hexagonal diamond Sn (P63/mmc), (10-10) surface, 12.0 Å film, hydrogen-capped; r2SCAN meta-GGA; IP: 4.6 eV
indium(II) telluride (InTe) (C2/m), (010) surface, 8.9 Å thick film; PBE+D3(BJ); IP: 4.9 eV
WSSe (R3m), two-dimensional structure, N = 4 layers; DFT-LDA (remark: doubtful); IP: 5.8 eV
ramsdellite manganese(IV) oxide (100), 4.5 Å thick film; DFT-LDA (remark: not the ground state); IP: 6.5 eV
ordered KCl<sub>0.6</sub>Br<sub>0.4</sub> (100) (C2/m), 6.6 Å thick film; HSE06@PBE; IP: 6.3 eV
zirconium orthogermanate (ZrGeO<sub>4</sub>) (I-4m2), (100) surface, 7.7 Å thick film; HSE06@PBE; IP: 7.9 eV
BN (F-43m), (110) surface, 12.8 Å film; GGA-PBE; IP: 6.7 eV
2H-LiNbS2 (P63/mmc), (11-20) surface, 6.7 Å film; GGA-PBE; IP: 4.0 eV
1T-platinum(IV) selenide, two-dimensional structure, layer number N = 1; GGA-PBE; IP: 5.6 eV
β-germanium(IV) nitride (0001), 7.7 Å thick film; r2SCAN meta-GGA; IP: 6.2 eV
BiSbTe<sub>3</sub> (R3m), two-dimensional structure, N = 2 layers; DFT-LDA (remark: doubtful); IP: 5.1 eV
ZnGeN2 (R3m), (11-20) surface, 4.8 Å film; GGA-PBE; IP: 5.6 eV